Computed values

Compound, Space group, Case, Method, ΔV/V_0 [%]
BaPbSe6V2, P-6m2, 6 GPa, DFT-PBE, -10.80
HfO6Pb2Ti, P4mm, 10 GPa, DFT-PBE, -7.148
InPbTe, R-3m, 6 GPa, rev-vdW-DF2, -16.16
Ba2O6SnTi, P4/mmm, 12 GPa, DFT-PBE, -6.659
Ba2TiRuO6, P4/mmm, at 6 GPa, DFT-PBE, -3.348
CdMgS2, R-3m, 4 GPa, DFT (r2SCAN), -4.349
In2SeTe, R3m, 8 GPa, r²SCAN+D3(BJ), -16.57
LaIrGe3, I4mm, at 2 GPa, DFT-PBE, -1.850
CGe7Pb2Si6, P3m1, 0.5 GPa, DFT-PBEsol, -0.698
O6ScSr2V, P4/mmm, 2 GPa, DFT-PBE, -1.347
Al2BaO6Zr, R32, 2 GPa, DFT-PBEsol, -1.113
PbReS2Se2, P3m1, 1.5 GPa, rev-vdW-DF2, -4.226
BiFeO3, R3m, 8 GPa, DFT-PBEsol, -7.568
LaInSb, I41md, at 1.5 GPa, DFT-PBE, -3.080
CdO6Zn5, P3m1, 8 GPa, DFT-PBE, -5.709
AuC2N2Na, R-3, 10 GPa, DFT (r2SCAN), -20.95